First-principles data

When a C–vacancy defect pair (CAl–VAl) in corundum (Al2O3) (charge +2, spin 2, about C1 symmetry, nucleus: Al with 6 O at 1.89 to 1.94 Å, part of the defect, 3.69 Å from the atom with the most spin) is calculated with HSE06 (remark: the ground state is unsure), the aluminum-27 nuclear quadrupole coupling eQV_zz/h is 3.47 MHz, the η is 0.18 and the spin-up minus spin-down electron count in the atom's Voronoi cell is 0.000 electrons.
When a C–H defect pair (C_N–H_i) in wurtzite AlN (charge -1, spin 1/2, about Cs symmetry, nucleus: Al with 1 H at 1.80 Å, 3 N at 1.92 Å and 1 C at 1.96 Å, 1.8 Å from the atom with the most spin) is calculated with HSE06 (remark: this charge is never the stable one), the aluminum-27 nuclear quadrupole coupling eQV_zz/h is -3.34 MHz, the η is 0.31, the spin-up minus spin-down electron count in the atom's Voronoi cell is 0.021 electrons, the s contribution to the site's PAW-sphere spin magnetisation is 0.001 electrons, the integrated p spin density inside the atomic PAW sphere is 0.003 electrons and the N_d↑ − N_d↓ in the atom's PAW sphere is 0.012 electrons.